ordered HgS0.5Se0.5 (space group #156) by PBE -> volume per atom 29 Å³ per atom
Ge2As2Te5 (space group #164) by rev-vdW-DF2 -> average electron effective mass 0.08 m_e
GeBiSbS4 (space group I-4m2) by LDA -> volume per atom 22 Å³ per atom
RuIr (space group #187) by PET-OMAD-S (machine-learned potential) -> formation energy 0.0 eV per atom